DFT results

DFT-PBEsol run on trigonal ordered Ga₀.₅Al₀.₅N [#156], Sn_Al (site 2 of 2), 1 in 8 finished: computed widest band gap in the vicinity of the Fermi level = 2.079 eV, computed HOMO-LUMO gap = 0.000 eV
DFT-r2SCAN run on Zr3Si3N8 [R3], neutral N vacancy (next to 1 Si), 28-atom cell finished: computed widest band gap in the vicinity of the Fermi level = 1.284 eV, computed HOMO-LUMO gap = 0.800 eV